Simulation summary

DFT (PBEsol) predicts that a neutral missing K atom (VK) in KH₈N₃ (space group C222₁, no. 20) (48-atom host supercell) has a theoretical widest gap in the density of states around EF of 2.716 eV and a theoretical highest occupied to lowest unoccupied eigenvalue gap of 0.000 eV.

r2SCAN meta-GGA predicts that Bi substituting for Mg in MgPbSe2 (space group R3m) (1 in 7) has a theoretical widest gap in the density of states around EF of 0.631 eV and a theoretical highest occupied to lowest unoccupied eigenvalue gap of 0.000 eV.